Calculated properties

According to GFN1-xTB (tight binding), AsGa2P (P3m1) ((0001)-plane biaxial strain: +0.8%) has a lowest optical phonon at the zone centre (negative if imaginary) of 58.86 cm⁻¹.

At the RPBE level, AgCo2LiO4 (C2/m) shows an energy of formation of -0.88 eV per atom.

At the BLYP level, BaO6SrTi2 (Fm-3m) shows a volume of 13.1 Å³ per atom.

According to r2SCAN+D3(BJ), S5Sn2Te3W2 (P3m1) ((0001)-plane biaxial strain: -0.5%) has a calculated band gap of 0.00 eV.